{"compound": "zirconium nitride (Zr3N)", "space_group": "P6322, No. 182", "method": "r²SCAN", "remark": "without LO-TO splitting", "highest zone-center phonon [cm-1]": 493}
{"compound": "WPtS3Se", "space_group": "Cm, No. 8", "method": "TM", "remark": "doubtful: it includes the strain energy of another functional's geometry", "formation energy [eV/atom]": -0.31}
{"compound": "hexagonal WC", "space_group": "P-6m2", "method": "HSE12+SOC", "computed band gap [eV]": 0.00, "experiment": "band gap 0 eV (a metal, no gap)"}
{"compound": "Ga9NAs8", "space_group": "P31m, No. 157", "system": "+2.4% isotropic strain within the (10-10) plane", "method": "PBEsol", "energy relative to the unstrained cell [meV/atom]": 11.53, "mean in-plane stress, positive in tension [GPa]": 3.583}